DFT results

According to LAK on r2SCAN geometries, an O atom (bonded to 1 Ga and 2 Zn; 3.39 Å from the defect) at interstitial H (charge +1; as a hydroxyl; nearest metals Ga at 2.4 Å, Ga at 2.5 Å, Zn at 2.7 Å, Ga at 3.0 Å and Ga at 3.1 Å) in non-crystalline InGaZnO₄ (remark: such values missed their lab check; a learned potential made the glass) has a ¹⁷O NMR quadrupolar coupling parameter C_Q of 5.05 MHz.